Simulation summary

Q: What does HSE06 hybrid DFT give for cubic CMg₂Pt₆ (Fm3̄m)?
A: The computed band-gap energy is 0.00 eV.

Q: What does r2SCAN meta-GGA give for trigonal Ga₆SSe₅ (P3m1) (+0.8% uniaxial strain along [1-100])?
A: The computed band-gap energy is 1.40 eV.

Q: What does HSE12 give for orthorhombic Mg₂SSe₂Zn (Cmc2₁)?
A: The computed band-gap energy is 3.87 eV.

Q: What does AK13 give for tetragonal B₂NP (P4̄m2) (+1% biaxial strain in the (001) plane)?
A: The computed band-gap energy is 1.34 eV.

Q: What does GW (G0W0@HSE06) give for BeCd3Te4 (I-42m)?
A: The computed band-gap energy is 2.37 eV.

Task: estimate the HSE06 hybrid DFT result for ThTl2F6 (P-62m).
Answer: computed band-gap energy 4.77 eV

Q: What does HSE06 hybrid DFT give for trigonal Al₃AsP₂ (P3m1) (at 1 GPa)?
A: The computed band-gap energy is 2.03 eV.

Task: estimate the HISS result for Ga2AlAsN2 (P3m1).
Answer: computed band-gap energy 0.00 eV